Simulation summary

At the MACE-MPA-0 (machine-learned potential) level, Fe3Pb2 [R-3m] shows a compression modulus of 61 GPa.
At the PET-OMat-S (machine-learned potential) level, Ni4AgCuAl2 [R-3m] shows a lowest zone-center optical phonon frequency (negative if imaginary) of 87.82 cm⁻¹.